* a stack of SiO2 on Si(001) (model 4), interface 1: TASK (remark: one small model of the interface; the same calculation in HSE06 missed its lab check) ΔEV = EV(Si) − EV(a-SiO2) 3.24 eV, conduction band offset, EC(a-SiO2) − EC(Si) 4.25 eV